First-principles data

compound; symmetry; case; functional; remark; result
Ba2ZnN2; I4/mmm; (110) surface, ending in Ba2ZnN2 over Ba2ZnN2, from the bulk band edges; DFT (r2SCAN); -; ionization potential 2.87 eV
(0 0 1) Bi3SbS6 surface; P21/m, No. 11; top layer S, then Bi, from the bulk band edges; r²SCAN+rVV10; -; ionization potential 5.52 eV
CrHoO4; I4122, No. 98; neutral O vacancy, O-rich limit; r²SCAN+U; -; change of net moment without 4f moments 2 μB
Pt2ErSi2; P4/nmm, No. 129; neutral Er vacancy, Er-rich limit; DFT (r2SCAN); -; "unrelaxed formation energy 4.34 eV; change of net moment without 4f moments 0.0 μB"
In2CuPS2; I-4m2, No. 119; Cu-site Ni, growth conditions most conducive to defect formation; r²SCAN with HSE06 band edges; -; formation energy with Fermi level in mid gap 0.63 eV
CsTa3O12Se2; P-3m1, No. 164; O-site C, lattice site 6i, frac. coords [0.49, 0.51, 0.82]; DD-RSH-CAM; further charges may be stable; "transition level above valence band (+4/+2) 3.58 eV; transition level below conduction band (+4/+2) 2.19 eV; transition level above valence band (+2/-2) 4.51 eV; transition level below conduction band (+2/-2) 1.27 eV"
zinc blende GaP; F-43m, No. 216; P vacancy complexed with P-site O; DFT (r2SCAN); "the host may rearrange around O_P–v_P(+2); the host may rearrange around O_P–v_P(0); O_P–v_P can rearrange into a lower defect"; transition level above valence band (+2/0) 0.41 eV
ScI3; R-3, No. 148; Sc-site Hf; r²SCAN+rVV10 with HSE06 band edges; further charges may be stable; "unpaired electrons (charge +1) 0.00; unpaired electrons (charge 0) 1"
zinc blende GaAs; F-43m, No. 216; Ga-site Si complexed with Ga-site Be; DFT (r2SCAN); -; lowest energy found relative to the nearest pair (charge 0, 5.67 Å apart) 0.06 eV
Mg6SeS5; C2/m; interstitial H; DD-RSH-CAM; -; "transition level above valence band (+1/-1) 3.00 eV; transition level below conduction band (+1/-1) 1.13 eV"
3R-MoSeS; -; Mo vacancy; r²SCAN+rVV10 with HSE06 band edges; further charges may be stable; "transition level above valence band (0/-1) 0.35 eV; transition level below conduction band (0/-1) 1.01 eV; transition level above valence band (-1/-2) 0.73 eV; transition level below conduction band (-1/-2) 0.64 eV; transition level above valence band (-2/-3) 1.15 eV; transition level below conduction band (-2/-3) 0.22 eV"
t-ZrO2; -; Zr-site Pd, growth conditions most conducive to defect formation; r²SCAN with HSE06 band edges; -; formation energy with Fermi level at valence band top (charge -4) 16.08 eV
(1 0 3) InSbSe3 surface; Pnma, No. 62; top layer half a layer of Se, then Se, In, Sb, Se, Sb, InSe, half a layer of Se and Se, from the bulk band edges; hybrid DFT (HSE06); -; ionization potential 6.14 eV
(1 0 0) Ho3PON4 surface; I4/mcm, No. 140; top layer Ho, then 2 N, from the bulk band edges; DFT (r2SCAN); "The ionisation energy lies outside the usual range, so it may be wrong; 4f levels left out"; electron affinity -0.67 eV
(1 0 0) CoScP surface; Pnma, No. 62; top layer Sc, then Co; DFT (r2SCAN); -; surface energy 2.04 J/m²
BaSr3Ti4O12; P4/mmm; (100) surface, ending in Ti4O8 over BaSr3O4, from the bulk band edges; DFT (r2SCAN); -; ionization potential 6.71 eV
(0 2 1) PdSeO4 surface; C2/c, No. 15; top layer O, then half a layer of Pd and Se, from the bulk band edges; hybrid DFT (HSE06); -; ionization potential 8.16 eV
PbxRh1−xSe (x = 0.633); Fm-3m, No. 225; substitutionally disordered alloy; r²SCAN+rVV10; The cell didn't keep the structure that is given, since its atoms moved up to 1.2 Å from their sites and it was strained by 4%, so its values are those of a distorted form; "mean lengths of the given structures bonds (Pb–Se) 3.16 Å; mean lengths of the given structures bonds (Rh–Se) 2.68 Å"
LaMg11Ag; C2/m; (110) surface, ending in Mg over Mg3Ag; DFT (r2SCAN); -; work function 3.74 eV
baryte (BaSO4); -; Ba-site Sr, growth conditions most conducive to defect formation; r²SCAN with HSE06 band edges; -; "formation energy with Fermi level at valence band top (charge 0) -0.02 eV; formation energy with Fermi level at valence band top (charge -2) 12.46 eV"
AcSF; P4/nmm, No. 129; -; r²SCAN with HSE06 band edges; -; n type limit below conduction band -1.27 eV
4H-SiC; -; migration of the Mg interstitial, doubly positive; DFT (r2SCAN); -; "migration barrier (within the (0 0 1) plane) 2.50 eV; upper bound on the migration barrier (in all three dimensions) 3.21 eV"
WCaBa2O6; I4/m, No. 87; Ba-site K; DD-RSH-CAM; -; "transition level above valence band (+1/0) 1.69 eV; transition level below conduction band (+1/0) 3.89 eV; transition level above valence band (0/-1) 1.83 eV; transition level below conduction band (0/-1) 3.75 eV"
Rb2Zn3S4; Ibam; (001) surface, ending in half a plane of Rb over 2 S, from the bulk band edges; hybrid DFT (HSE06); -; ionization potential 3.23 eV